Crystal; Case; Functional; Remark; Result
the gas-phase dissociative ionization e⁻ + MoSF → MoF⁺ + S + 2 e⁻; -; PBE0-D3(BJ)//ωB97X-D3(BJ); not checked against measurements; thermochemical threshold energy at 0 K 12.53 eV
surface-hydroxylated m-HfO₂(1̄11) (2.3 OH_t and 2.3 OH_br per nm²); Hf atom (bonded to 4 O, and to 2 O of the surface) of intact adsorbed Hf(OMe)4, coverage 0.76 × 10¹⁴ cm⁻²; PBEsol ΔSCF on r2SCAN+rVV10 geometries; "its lab check passed, but had no case like this; a bond of the surface opens; less sure for a transition metal in a compound"; core-level Hf 4f7/2 binding-energy shift (relative to the substrate's own line) 0.08 eV
the gas-phase dissociative ionization e⁻ + CuCl(NMe3) → CuCl + NMe3⁺ + 2 e⁻; -; PBE0-D3(BJ)//ωB97X-D3(BJ); not checked against measurements; thermochemical threshold energy at 0 K 9.42 eV
underdense amorphous InGaZnO₄ of density 4.75 g/cm³; "Zn atom (with a share of the trapped electrons; neighbours O at 1.99, 2.00 and 2.04 Å; nearest metal Zn at 2.35 Å; 2.98 Å from the defect) at an O vacancy holding one H (charge -1; as H on metal; the missing O was bonded to 1 In, 2 Ga and 1 Zn; nearest metals Ga at 1.9 Å, Ga at 2.2 Å, In at 2.3 Å, Ga at 2.9 Å and Zn at 3.0 Å)"; r2SCAN ΔSCF; "not checked against measurements; a learned potential made the glass; metals trap two of the electrons, and in HSE06 such forms are almost never as stable as charge +1; without the cell's charged background, about 0.2 eV higher per unit of positive charge"; core-level Zn 2p binding-energy shift (relative to its element's mean in the defect-free film) -0.19 eV
Al(CH₃)₂ClF* + RhF₅* -> Rh(CH₃)F₅* + Al(CH₃)ClF* on Al/Rh-terminated RhAl (110); -; harmonic transition-state theory on rev-vdW-DF2; "this method missed its lab check on barriers; only an estimate, as no saddle converged; further bonds break past the saddle"; "log10 of the forward rate constant in s⁻¹ (200 °C, per site at unit coverages) 1.5; log10 of the forward rate constant in s⁻¹ (300 °C, per site at unit coverages) 3.3; log10 of the forward rate constant in s⁻¹ (400 °C, per site at unit coverages) 4.6; log10 of the backward rate constant in s⁻¹ (300 °C, per site at unit coverages) 11.7"
SiHCl₃ adsorbed on the Si-terminated Mo₃Si(110) surface; -; r2SCAN+rVV10//rev-vdW-DF2; the same calculation in rev-vdW-DF2 missed its lab check on binding energies; "harmonic free energy of adsorption at 10 Pa (200 °C) 0.66 eV; harmonic free energy of adsorption at 10 Pa (300 °C) 0.90 eV; harmonic free energy of adsorption at 10 Pa (400 °C) 1.13 eV"
A-type La₂O₃; H in an interstitial position neighboring a Si-on-La substitution (Hᵢ–Si_{La}), global-minimum configuration found for each charge state; DD-r2SCAN; not checked against measurements; "lowest principal value of the elastic dipole (positive if it expands the crystal) (charge +2, Fermi level at the valence band top) -10.8 eV; middle principal value of the elastic dipole (positive if it expands the crystal) (charge +2, Fermi level at the valence band top) -7.4 eV; highest principal value of the elastic dipole (positive if it expands the crystal) (charge +2, Fermi level at the valence band top) 7.0 eV"
C vacancy near the interface of SiO2 on 4H-SiC(11-20); distance to interface 2: 6.8 Å, within 4H-SiC, site coordination: 4 Si; DFT-HSE06; "one site in one model; this method missed its lab check"; "vertical level above valence band of 4H-SiC (charge +1 to 0) 2.31 eV; relaxation energy after the vertical transition (charge +1 to 0) 0.69 eV; vertical level above valence band of 4H-SiC (charge 0 to +1) 0.89 eV; relaxation energy after the vertical transition (charge 0 to +1) 0.73 eV; mass-weighted displacement ΔQ between the charge states (+1/0) 2.4 amu^½ Å"